Simulation summary

crystal & space group & method & remark & magnetization M [μB/atom] \\
\hline
AgBi5Nb4O18 & Cm & HSE & - & 0.00 \\
TiN & - & MS2 & - & 0.00 \\
Ba$_3$Tl$_2$O & Cmcm & r2SCAN+rVV10 & - & 0.00 \\
TaVO5 & C2/c & r2SCAN+U & - & 0.00 \\
Ra$_3$SnO$_4$ & Pmn2$_1$ & r²SCAN & - & 0.00 \\
Cs$_2$SnSe$_3$ & C2/m & HSE06+D3 & - & 0.00 \\
Zr$_2$BN & R-3m & r²SCAN & - & 0.00 \\
Ba$_2$CuZr$_3$F$_{20}$ & P1 & r²SCAN & the magnetic order is undecided & 0.12 \\